Simulation summary

K2NiF4-type Ba2SnO4, H in an interstitial position (H_i) | HSE06 | transition level above valence band (+1/-1) 3.49 eV | transition level below conduction band (+1/-1) 0.88 eV
leiteite ZnAs2O4, Zn-on-As antisite (ZnAs), Wyckoff 4e, x = 0.01, y = 0.73, z = 0.09 | r2SCAN+rVV10 with HSE06 band edges (remark: further charges may be stable) | transition level above valence band (0/-1) 1.42 eV | transition level below conduction band (0/-1) 3.42 eV